Compound & Symmetry & System & Theory & Specific surface energy [J/m²] \\
\hline
PdTiGe(111) slab & #62 & - & DFT-r2SCAN & 1.87 \\
CdAu$_4$Pd$_7$($\bar{1}$21) slab & #2 & - & RPBE & 0.86 \\
Ge$_3$SbTe$_6$(20$\bar{1}$) slab & #11 & - & r2SCAN+rVV10 & 0.25 \\
NaLaMgWO6 & C2/m & (101) surface & DFT-r2SCAN & 1.07 \\
Zn$_2$Au$_4$Ag$_5$(113) slab & #12 & - & DFT-r2SCAN & 0.90 \\
AuMg$_2$Gd(130) slab & #63 & - & DFT-r2SCAN & 0.98 \\
Chevrel phase Mo$_6$InSe$_8$(10$\bar{1}$1) slab & - & - & DFT-r2SCAN & 0.27 \\
Ba$_{2}$ThO$_{4}$ & Pbam, no. 55 & (101)-oriented surface & DFT-r2SCAN & 0.78 \\
ordered Hg$_{0.75}$Cd$_{0.25}$Te(100) slab & #215 & - & DFT-r2SCAN & 0.13 \\
Ni$_7$Pr$_2$P$_4$(001) slab & #31 & non-spin-polarized & DFT-r2SCAN & 1.42 \\
C$_4$P$_2$F$_{12}$(011) slab & #14 & - & r2SCAN+rVV10 & 0.09 \\
Ti$_2$Ge(11$\bar{2}$1) slab & #189 & - & DFT-r2SCAN & 1.96 \\